F4H3Na (space group R-3c) by r2SCAN meta-GGA => field gradient Vzz (Na) 0.66 ×10²¹ V/m², field gradient's asymmetry (Na) 0.00, quadrupole coupling size (Na) 1.65 MHz, highest NQR line (Na) 0.827 MHz, field gradient Vzz (H) 2.12 ×10²¹ V/m², field gradient's asymmetry (H) 0.05
BBiS4Sr (space group C2/m) by r2SCAN+rVV10 shifted to the HSE06 gap => computed onset above band gap 0.34 eV, onset of direct absorption at 10 per μm 3.06 eV, direct absorption at 589 nm 0.00 per μm, efficiency of an ideal solar cell 0.5 μm thick by direct absorption 7.3 %
C5H11N13O7 (space group P-1) by r2SCAN+rVV10 => mean electron mass 14.00 m_e
Co7Cu2Zr3 (space group R-3m) by r2SCAN meta-GGA => mean Bader charge (Zr) 1.53 e, mean Bader charge (Co) -0.52 e, mean Bader charge (Cu) -0.47 e
Sr2Te3Zn (space group Pnma) by r2SCAN+rVV10 => distance to the next valence band 0.00 eV
SbTiY (space group P4/nmm) by r2SCAN meta-GGA => computed band gap with spin-orbit coupling 0.00 eV
Co3Fe2Ti (space group Cmmm) by r2SCAN meta-GGA => mean Bader charge (Ti) 1.35 e, mean Bader charge (Fe) 0.22 e, mean Bader charge (Co) -0.60 e
S5SeSn4 (space group C2/m) by r2SCAN+rVV10 => resistivity times mean free path along worst axis 159 ×10⁻¹⁶ Ω m²
CdF8Hg2 (space group P-1) by r2SCAN+rVV10 => volume 14.4 Å³/atom
C10H24N2O4 (space group C2/m) by r2SCAN+rVV10 => mean electron mass 6.60 m_e
Cl6KLiNp (space group P-31c) by r2SCAN+rVV10 => sizes of spin moments (with spin-orbit coupling, Np) 2.72 μB, net spin moment (with spin-orbit coupling) 2.87 μB per formula unit
Ga2Ir3Ti2 (space group R-3m) by r2SCAN meta-GGA => volume 15.7 Å³/atom
AsNiPu (space group P6_3/mmc) by r2SCAN meta-GGA => states at the Fermi level 0.36 per eV per atom
BaPtTeO6 (space group P312) by HSE06 hybrid DFT => computed band gap 3.96 eV
La2P3Pt6 (space group I4_1/amd) by r2SCAN meta-GGA => wavelength (dip in reflectance) 490 nm, reflectance (dip in reflectance) 40 %
AsNiZr (space group P6_3/mmc) by r2SCAN meta-GGA => field gradient Vzz (Ni) -2.57 ×10²¹ V/m², field gradient's asymmetry (Ni) 0.00, quadrupole coupling size (Ni) 10.1 MHz, highest NQR line (Ni) 5.03 MHz, field gradient Vzz (As) -1.86 ×10²¹ V/m², field gradient's asymmetry (As) 0.00
CuMnTe2 (space group P-4m2) by r2SCAN+rVV10 => resistivity times mean free path along worst axis 29.9 ×10⁻¹⁶ Ω m², spin polarisation of current 100 %
Ag3Sc2SnSe6 (space group C2/m) by r2SCAN meta-GGA => plasma frequency 1.82 eV, rms Fermi velocity 3.85 ×10⁵ m/s, resistivity times mean free path 61.7 ×10⁻¹⁶ Ω m², lowest plasma frequency 1.13 eV, highest plasma frequency 2.10 eV, resistivity times mean free path along best axis 45.7 ×10⁻¹⁶ Ω m²
As2Cs8Te (space group Immm) by r2SCAN+rVV10 => mean electron mass 0.38 m_e
Fe8GeHf3 (space group R3m) by r2SCAN meta-GGA => electrons per atom (filled shells, Hf 5d) 3.2, band centre from the Fermi level (filled shells, Hf 5d) -2.44 eV, electrons per atom (filled shells, Fe 3d) 6.8, band centre from the Fermi level (filled shells, Fe 3d) -2.41 eV, electrons per atom (filled shells, Ge 4s) 1.5, band centre from the Fermi level (filled shells, Ge 4s) -9.21 eV
Cl6Cs3Cu2Na (space group P-3m1) by r2SCAN+rVV10 => mean Bader charge (Cs) 0.87 e, mean Bader charge (Na) 0.88 e, mean Bader charge (Cu) 0.56 e, mean Bader charge (Cl) -0.77 e
CoTaZn2 (space group P4mm) by r2SCAN meta-GGA => plasma frequency 4.59 eV, rms Fermi velocity 4.92 ×10⁵ m/s, resistivity times mean free path 12.3 ×10⁻¹⁶ Ω m², lowest plasma frequency 3.99 eV, highest plasma frequency 4.87 eV, resistivity times mean free path along best axis 10.2 ×10⁻¹⁶ Ω m²
thortveitite-type zinc pyrophosphate by r2SCAN meta-GGA => electrons per atom (filled shells, Zn 3d) 10, band centre from the valence band top (filled shells, Zn 3d) -4.12 eV, electrons per atom (filled shells, P 3p) 1.1, band centre from the valence band top (filled shells, P 3p) -5.97 eV, electrons per atom (filled shells, O 2p) 5.1, band centre from the valence band top (filled shells, O 2p) -3.44 eV
Nb2PdV (space group P4/mmm) by r2SCAN meta-GGA => interband ε2 (0.5 eV) 79, interband ε2 (0.75 eV) 51, interband ε2 (1 eV) 46, interband ε2 (1.25 eV) 38, interband ε2 (1.5 eV) 37, interband ε2 (2 eV) 35